gaseous TiCl3(OSiMe3)⁺, doublet, cation of: trichloro(trimethylsiloxo)titanium
functional: ωB97X-D3(BJ)
Hirshfeld spin population on the trimethylsiloxo ligand: 0.99